Calculated properties

| Crystal | Symmetry | Functional | Remark | Formation energy [eV/atom] |
|---|---|---|---|---|
| YPd2AlGa2 | P-3m1 | WC | doubtful: it includes the strain energy of another functional's geometry | -0.78 |
| Al2GaBAs4 | P3m1, No. 156 | PBEsol | - | -0.14 |
| ZnSiBi2 | I-42d, No. 122 | HSE06 | doubtful: it includes the strain energy of another functional's geometry | 0.18 |
| Ti3La6O2 | I4/mmm, No. 139 | PBEsol | - | -0.60 |
| RhIrBaO6 | P312, No. 149 | SevenNet-0 (machine-learned potential) | - | -1.29 |
| V2ZrC | P6_3/mmc, No. 194 | PET-OMat-S (machine-learned potential) | - | -0.27 |
| GaY3Se2 | Immm, No. 71 | r2SCAN | - | -1.67 |
| Pt2TaS3Se3 | P3m1, No. 156 | HSE06+D3(BJ) | - | -0.65 |
| Pd2VTaSi4 | P4/mmm, No. 123 | LDA | - | -0.42 |
| LaIrGa5 | P4/mmm | r2SCAN | - | -0.58 |
| AgTmSe2 | P-42_1m, No. 113 | PBEsol | - | -1.08 |
| AlCuTi2 | P4/mmm, No. 123 | LDA | - | -0.26 |
| Ti4C2GeAl | P-6m2, No. 187 | BEEF-vdW | - | -0.77 |
| AuAg3TeSe | R3, No. 146 | revTPSS | - | 0.04 |
| KNaHfF6 | P312 | r2SCAN+SOC | - | -3.65 |
| CuPtRhNb | I-4m2, No. 119 | HSE06 | - | -0.63 |
| SrNaP | F-43m, No. 216 | PBEsol | - | -0.80 |
| PbAlRe | P4/nmm, No. 129 | PBEsol | - | 0.26 |
| TiLiTe2 | P-3m1, No. 164 | HSE06 | - | -1.04 |
| Ti6AgSn2 | P-62m | MACE-MPA-0 (machine-learned potential) | - | -0.12 |
| Al3Ga5As8 | R3m, No. 160 | vdW-DF | doubtful: it includes the strain energy of another functional's geometry | -0.43 |
| Cu2NiSr | R3m, No. 160 | LDA | doubtful: it includes the strain energy of another functional's geometry | -0.03 |
| SnZnPtRh | Pmmm, No. 47 | r2SCAN+D3(BJ)-ATM | - | -0.48 |
| In2Rh4Nb3Ta | Amm2, No. 38 | PET-OMat-S (machine-learned potential) | - | -0.37 |